Calculated properties

| Compound | Space group | Theory | Remark | Lattice constant a [Å] | c [Å] |
|---|---|---|---|---|---|
| PdAuAgIn2 intermetallic | P3m1 | DFT (r2SCAN) | doubtful: the k-mesh, or the interpolation on it, may be too coarse | 4.536 | 5.611 |